At the r²SCAN level, SnNaCsTe2 in I-4m2 shows a density of 4.25 g/cm³ and a cohesive energy of 2.71 eV/atom.
According to GGA-PBE, C15 Cr2Ta has a density of 11.37 g/cm³, an energy above competing phases of -119 meV/atom, a cohesive energy of 5.58 eV/atom and a states at Fermi level of 0.97 per eV per atom. In experiments on Cr2Ta (C14, P63/mmc), the density is 11.2 g/cm³.
At the r²SCAN level, TcBaP in P4/nmm shows a density of 5.31 g/cm³, an energy above competing phases of 86 meV/atom, a cohesive energy of 4.72 eV/atom and a states at Fermi level of 0.68 per eV per atom.
According to r²SCAN, BaB2Se4 in I4/m has a density of 4.68 g/cm³, an energy above competing phases of 56 meV/atom and a cohesive energy of 4.32 eV/atom.
At the r²SCAN level, Al5Ni15Ce4 in Cmmm shows a density of 7.62 g/cm³, an energy above competing phases of 21 meV/atom, a cohesive energy of 4.79 eV/atom and a states at Fermi level of 1.00 per eV per atom.
At the r²SCAN level, Re3Nb3Rb2Te6 in P-6 shows a density of 7.24 g/cm³ and a cohesive energy of 4.68 eV/atom.
According to r²SCAN, Sr2BC3N3 in Cm has a density of 2.91 g/cm³, an energy above competing phases of 465 meV/atom and a cohesive energy of 5.62 eV/atom.
According to r²SCAN+U, FeLaPbBaO6 in P2_1 has a density of 7.57 g/cm³.
According to r²SCAN+rVV10, In2PbSe4 in Cccm has a density of 6.28 g/cm³, an energy above competing phases of 15 meV/atom and a cohesive energy of 3.41 eV/atom.
According to GGA-PBE, Cu2TlO4 in I4_1/a has a density of 8.19 g/cm³, an energy above competing phases of 2 meV/atom, a cohesive energy of 3.64 eV/atom and a states at Fermi level of 0.48 per eV per atom.
At the r²SCAN+rVV10 level, Cu2SiTe3 in Cc shows a density of 5.82 g/cm³, an energy above competing phases of 18 meV/atom and a cohesive energy of 3.52 eV/atom. Measurements on Cu2SiTe3 (phase not stated) find a density of 5.47 g/cm³.
According to r²SCAN, K2NiF4-type MgK2F4 has a density of 2.88 g/cm³, an energy above competing phases of -3 meV/atom and a cohesive energy of 4.39 eV/atom. In experiments on it, the density is 2.88 g/cm³ (pycnometry).
At the r²SCAN level, Al3AgTe5 in P1 (no spin) shows a density of 4.82 g/cm³ and a cohesive energy of 3.27 eV/atom.
At the GGA-PBE level, CrAlLi2S4 in P-3m1 shows a density of 2.89 g/cm³, an energy above competing phases of 32 meV/atom and a cohesive energy of 4.00 eV/atom.
According to r²SCAN, Eu2Si in Pnma has a density of 6.30 g/cm³, an energy above competing phases of -7 meV/atom, a cohesive energy of 3.54 eV/atom and a states at Fermi level of 0.26 per eV per atom.
At the r²SCAN level, ZnNa2Ge in Cmcm shows a density of 3.33 g/cm³, an energy above competing phases of -45 meV/atom, a cohesive energy of 2.08 eV/atom and a states at Fermi level of 0.059 per eV per atom.
At the r²SCAN level, TaSiAs in P4/nmm shows a density of 9.77 g/cm³, an energy above competing phases of -48 meV/atom, a cohesive energy of 5.71 eV/atom and a states at Fermi level of 0.243 per eV per atom.
According to r²SCAN, TaRe3 in P63/mmc (no spin) has a density of 19.74 g/cm³, a cohesive energy of 7.52 eV/atom and a states at Fermi level of 1.145 per eV per atom. As measured, TaRe3 (I-43m) has a density of 19.3 g/cm³ (approximate).
At the r²SCAN level, Heusler CuAuZn2 in Fm-3m shows a density of 11.49 g/cm³, an energy above competing phases of 15 meV/atom, a cohesive energy of 2.72 eV/atom and a states at Fermi level of 0.23 per eV per atom.
According to r²SCAN+U, Cr3Tl2F9 in P1 has a density of 5.81 g/cm³ and an energy above competing phases of 46 meV/atom.
At the r²SCAN+D4 level, NbTeICl2 in P-1 shows a density of 4.48 g/cm³.
At the vdW-DF-cx level, Lu2H2TeSe in P3m1 shows a density of 9.37 g/cm³ and an energy above competing phases of 29 meV/atom.
At the r²SCAN level, Cu2BaGeS4 in I-42m shows a density of 4.50 g/cm³, an energy above competing phases of 63 meV/atom and a cohesive energy of 4.08 eV/atom. Experimentally, Cu2BaGeS4 (trigonal) has a density of 4.473 g/cm³ (calculated from X-ray cell).
At the GGA-PBE level, BaNi2V2O8 in R-3 shows a density of 4.74 g/cm³, an energy above competing phases of 36 meV/atom and a cohesive energy of 5.68 eV/atom.